Computed values

r2SCAN molecular dynamics predicts that the recoil ejection of Ni from the surface of bare NiSi(010), in the setting Pnma, whose b is the shortest axis (out-of-plane outward kick to Ni, recoil energy 7.637 eV, surface bonds 3 Ni-Ni and 4 Ni-Si, 0.03 Å below the highest atom, 1.13 nm² cell, T 0 K, one MD run) has a pull-back force on Ni at 10.31 fs of 2.26 eV/Å, a pull-back force on Ni at 22.11 fs of 2.77 eV/Å, a pull-back force on Ni at 35.45 fs of 2.08 eV/Å, a pull-back force on Ni at 47.94 fs of 1.98 eV/Å, a pull-back force on Ni at 65.15 fs of 1.85 eV/Å and a pull-back force on Ni at 86.06 fs of 1.52 eV/Å.